compound  system  method  remark  result
gas-phase reaction MoOCl4 + Si(O)(OSiH3)2 → MoO(OSiCl(OSiH3)2)Cl3  second reactant: a molecular model of a silanone, which is an Si=O; surface modeled: silica  r²SCAN-D4//ωB97X-D3(BJ)  not checked against measurements; the new group bends back onto the metal, which a surface may not allow  reaction enthalpy at 298 K -299.7 kJ/mol
gas-phase reaction Se(NMe2)2 → SeH(NMe2) + MeN=CH2  -  PBE0-D3(BJ)  not checked against measurements  reaction enthalpy at 298 K 65.7 kJ/mol; reaction entropy at 298 K and 1 bar 178 J/(mol K)
gas-phase reaction Ta(NtBu)(NEtMe)3 + SiH4 → Ta(NtBu)H(NEtMe)2 + SiH3(NEtMe)  -  PBE0-D3(BJ)  not checked against measurements  reaction enthalpy at 298 K 49.9 kJ/mol; reaction entropy at 298 K and 1 bar 55 J/(mol K)
gas-phase reaction WBr6 + NH3 → WBr5(NH2) + HBr  -  PBE0-D3(BJ)  not checked against measurements  reaction enthalpy at 298 K 9.4 kJ/mol; reaction entropy at 298 K and 1 bar 16 J/(mol K)
vapor-phase exchange reaction of RhCl(PF3)2 with SiH3N(CH3)2 yielding Rh(N(CH3)2)(PF3)2 and SiH3Cl  -  ωB97M-V//ωB97X-D3(BJ)  not checked against measurements  reaction enthalpy at 298 K 34.1 kJ/mol; Gibbs energy of reaction at 100 °C and 1 bar 41.6 kJ/mol; Gibbs energy of reaction at 200 °C and 1 bar 43.9 kJ/mol; Gibbs energy of reaction at 300 °C and 1 bar 46.2 kJ/mol; Gibbs energy of reaction at 400 °C and 1 bar 48.6 kJ/mol
gas-phase reaction Al(vinyl)Cl2 → AlHCl2 + C2H2  -  r²SCAN-D4//PBE0-D3(BJ)  not checked against measurements  reaction enthalpy at 298 K 200.7 kJ/mol
gas-phase reaction NH3 + SiCl(OSiH3)3 → HCl + Si(NH2)(OSiH3)3  second reactant: a molecular model of a chloride; surface modeled: silica  PBE0-D3(BJ)//ωB97X-D3(BJ)  not checked against measurements  reaction enthalpy at 298 K 31.6 kJ/mol
the gas-phase reaction TiCl4 → TiCl3 + Cl  -  ωB97M-V//PBE0-D3(BJ)  -  reaction enthalpy at 298 K 351.7 kJ/mol
gas-phase reaction InMe2Cl + NH3 → InMeCl(NH2) + CH4  -  ωB97M-V//PBE0-D3(BJ)  not checked against measurements  reaction enthalpy at 298 K -29.8 kJ/mol; Gibbs energy of reaction at 298 K and 1 bar -29 kJ/mol; Gibbs energy of reaction at 500 K and 1 bar -29 kJ/mol; Gibbs energy of reaction at 700 K and 1 bar -29 kJ/mol
gas-phase reaction TeH(NHMe) → TeH2 + HN=CH2  -  r²SCAN-D4//PBE0-D3(BJ)  not checked against measurements  reaction enthalpy at 298 K 56.0 kJ/mol
gas-phase reaction AlH2(hmds) → AlH + SiMe3(NHSiMe3)  hmds: bis(trimethylsilyl)amido  r²SCAN-D4//PBE0-D3(BJ)  not checked against measurements  reaction enthalpy at 298 K 233.5 kJ/mol
gas-phase ligand exchange between SiBr4 and Si2H6 to form SiHBr3 and SiH3SiH2Br  -  PBE0-D3(BJ)//ωB97X-D3(BJ)  not checked against measurements  reaction enthalpy at 298 K -5.1 kJ/mol
gas-phase reaction NbH(OEt)4 → Nb(OEt)3 + EtOH  -  PBE0-D3(BJ)  not checked against measurements  reaction enthalpy at 298 K 218.4 kJ/mol; reaction entropy at 298 K and 1 bar 202 J/(mol K)
gas-phase protolysis Ru(C2H5)Cp(CO)2 + HI → Ru(C2H5)I(CO)2 + CpH  -  r²SCAN-D4//ωB97X-D3(BJ)  the same calculation in ωB97M-V missed its lab check on transition metals' reaction enthalpies  reaction enthalpy at 298 K 69.7 kJ/mol
gas-phase reaction AlF2I → AlF2 + I  -  PBE0-D3(BJ)  not checked against measurements  reaction enthalpy at 298 K 326.9 kJ/mol; reaction entropy at 298 K and 1 bar 127 J/(mol K)
gas-phase reaction ScCp2Cl → ScCp2 + Cl  -  PBE0-D3(BJ)  not checked against measurements  reaction enthalpy at 298 K 480.9 kJ/mol; reaction entropy at 298 K and 1 bar 151 J/(mol K)
gas-phase reaction MoO2Br2 + C6H5OH → MoO2(OC6H5)Br + HBr  second reactant: a molecular model of a phenolic hydroxyl; surface modeled: an oxidised carbon mask, or a resist  PW6B95-D3(BJ)//ωB97X-D3(BJ)  not checked against measurements  reaction enthalpy at 298 K 18.2 kJ/mol
gas-phase reaction SeH(nPr) → Se + C3H8  -  PBE0-D3(BJ)  not checked against measurements  reaction enthalpy at 298 K 161.0 kJ/mol; reaction entropy at 298 K and 1 bar 110 J/(mol K)
the gas-phase oxidative addition Ru(dmbd)(CO)2 + CH3CH2I → Ru(C2H5)(dmbd)I(CO)2  dmbd: 2,3-dimethylbutadiene  PW6B95-D3(BJ)//ωB97X-D3(BJ)  the same calculation in ωB97M-V missed its lab check on transition metals' reaction enthalpies  reaction enthalpy at 298 K -91.9 kJ/mol
the gas-phase reaction AlH2Cl → AlCl + H2  -  r²SCAN+rVV10//PBE0-D3(BJ)  not checked against measurements  reaction enthalpy at 298 K 81.1 kJ/mol
gas-phase reaction HMe-amd → CH3NCCH2 + CH3NH2  HMe-amd: N,N'-dimethylacetamidine  ωB97M-V//PBE0-D3(BJ)  not checked against measurements  reaction enthalpy at 298 K 149.1 kJ/mol
gas-phase reaction Hf(MeCp)2(CH3)2 + Si(NH2)4 → Hf(NHSi(NH2)3)(MeCp)(CH3)2 + MeCpH  second reactant: a molecular model of an amino group; surface modeled: silicon nitride; MeCpH: 1-methylcyclopentadiene  PBE0-D3(BJ)//ωB97X-D3(BJ)  not checked against measurements; the new group bends back onto the metal, which a surface may not allow  reaction enthalpy at 298 K 39.0 kJ/mol
gas-phase reaction SiF3(NEtMe) → SiF3(NHMe) + C2H4  -  ωB97M(2)//PBE0-D3(BJ)  not checked against measurements  reaction enthalpy at 298 K 79.3 kJ/mol
gas-phase reaction Si(CH3)2(N(CH3)2)2 + Si(OH)(OSiH3)3 → Si(OH)(CH3)2(N(CH3)2) + Si(OSiH3)3(N(CH3)2)  second reactant: a molecular model of a lone silanol; surface modeled: silica  r²SCAN-D4//ωB97X-D3(BJ)  not checked against measurements  reaction enthalpy at 298 K -4.9 kJ/mol
gas-phase reaction Si(CH3)3(N(CH3)2) + Si(NH2)(OSiH3)3 → Si(CH3)3(NHSi(OSiH3)3) + HN(CH3)2  second reactant: a molecular model of an amino group on oxide; surface modeled: silicon oxynitride  PBE0-D3(BJ)//ωB97X-D3(BJ)  not checked against measurements  reaction enthalpy at 298 K -23.6 kJ/mol
gas-phase reaction Mo(OEt)6 → Mo(OH)(OEt)5 + C2H4  -  ωB97M-V//PBE0-D3(BJ)  not checked against measurements  reaction enthalpy at 298 K 75.1 kJ/mol; Gibbs energy of reaction at 298 K and 1 bar 21 kJ/mol; Gibbs energy of reaction at 500 K and 1 bar -16 kJ/mol; Gibbs energy of reaction at 700 K and 1 bar -54 kJ/mol
gas-phase reaction AlMe2Cl + HF → AlMeFCl + CH4  -  r²SCAN-D4//PBE0-D3(BJ)  -  reaction enthalpy at 298 K -185.7 kJ/mol
gas-phase reaction Ti(OtBu)4 + H2 → TiH(OtBu)3 + tBuOH  -  ωB97M-V//PBE0-D3(BJ)  not checked against measurements  reaction enthalpy at 298 K 139.3 kJ/mol; Gibbs energy of reaction at 298 K and 1 bar 122 kJ/mol; Gibbs energy of reaction at 500 K and 1 bar 108 kJ/mol; Gibbs energy of reaction at 700 K and 1 bar 95 kJ/mol
gas-phase reaction Al(C2H5)2(MeCp) → AlH(C2H5)(MeCp) + C2H4  -  r²SCAN+rVV10//PBE0-D3(BJ)  the same calculation in ωB97M-V missed its lab check  reaction enthalpy at 298 K 119.8 kJ/mol
the gas-phase reaction ZrCl3(OiPr) → ZrCl3(OH) + propene  -  r²SCAN-D4//PBE0-D3(BJ)  not checked against measurements  reaction enthalpy at 298 K 84.9 kJ/mol
gas-phase reaction CH3CH(CH3)NCCH2 → CH3CHCH2 + CH2CNH  -  rev-vdW-DF2//PBE0-D3(BJ)  not checked against measurements  reaction enthalpy at 298 K 82.8 kJ/mol
the gas-phase reaction Si(CH3)2(N(CH3)2)2 + Si(OH)(CH3)(OSiH3)2 → Si(CH3)(OSiH3)2(OSi(CH3)2(N(CH3)2)) + HN(CH3)2  second reactant: a molecular model of a silanol beside a methyl; surface modeled: a low-k organosilicate  r²SCAN-D4//ωB97X-D3(BJ)  not checked against measurements  reaction enthalpy at 298 K -81.8 kJ/mol